At the r²SCAN level, InCd2SbO6 in R3 shows a net magnetic moment μ of 0.00 μ_B/atom.
At the r²SCAN level, Ti8In2N9 in R-3m shows a net magnetic moment μ of 0.00 μ_B/atom.
At the r²SCAN level, Cr3Mg2N5 in P63/mmc shows a net magnetic moment μ of 0.00 μ_B/atom.
At the r²SCAN+rVV10 level, Ga2Th2KGe2N2 in P-3m1 (remark: the magnetic order is undecided) shows a net magnetic moment μ of 0.06 μ_B/atom.